Calculated properties

MS-PBEl gives Cs2KIrBr6 [Fm-3m] a me* of 0.71 mₑ.

DFT (r2SCAN) predicts that Na2TeSOF4 [Cm] has a me* of 0.92 mₑ.

hybrid DFT (HSE06) gives monoclinic NaInZrSe3 [No. 11] a me* of 0.82 mₑ.

TASK predicts that rhombohedral Li4AgI5 [No. 160] has a me* of 0.49 mₑ.

DFT (r2SCAN) predicts that KAgZrF6 [P312] has a me* of 0.74 mₑ.

WC predicts that trigonal Li2BaSe2 [No. 164] (remark: doubtful) has a me* of 0.66 mₑ.

TASK predicts that trigonal RaP2O6 [No. 162] has a me* of 0.55 mₑ.

DFT (PBEsol) predicts that NaLi2F3 [I4/mmm] has a me* of 0.64 mₑ.

DFT (r2SCAN) gives monoclinic Al2Si2SO5 [No. 8] (remark: doubtful) a me* of 1.16 mₑ.

TASK predicts that monoclinic MgAgInSe3 [No. 8] has a me* of 0.21 mₑ.

SCAN predicts that tetragonal SrYNO [No. 123] (remark: doubtful) has a me* of 0.28 mₑ.

DFT (PBEsol) predicts that monoclinic SrH4O2BrCl [No. 8] has a me* of 0.43 mₑ.

DFT (r2SCAN) gives tetragonal In3Ga2AlSb6 [No. 115] a me* of 0.02 mₑ.

hybrid DFT (HSE06) gives monoclinic Mg2Si2PSb3 [No. 5] a me* of 0.29 mₑ.

DFT (PBEsol) gives rhombohedral Cs2TaNbO6 [No. 160] a me* of 1.48 mₑ.

DFT (r2SCAN) gives orthorhombic SrSnSSe [No. 25] a me* of 0.31 mₑ.